rhombohedral CdZn6Te7 in No. 160 was studied in DFT (PBEsol), where its elastic constant C13 equals 29.02 GPa, its elastic constant C33 equals 90.51 GPa, its elastic constant C44 equals 19.16 GPa and its polycrystalline Poisson's ratio ν (Hill average) equals 0.303.